Within RPBE ΔSCF on r2SCAN+rVV10 geometries, a surface Co atom (bonded to 9 Co, and to C and Co of the adsorbate; level with the adsorbate-free surface's top heavy atom; one of 3 alike) beside the adsorbed product of the step CCTBA → CO* + C11H10Co2O5* (CCTBA dissociates at its Co-C bond) on bare Co(0001) (coverage 1.19 per nm²) (remark: its lab check passed, but had no case like this; its calibration, in a metal, may not carry over; the product may have lower forms; about the mean of a spin-split line) is found to have a Co 2p3/2 binding energy (referenced to the Fermi level, calibrated to one measured line) of 778.28 eV.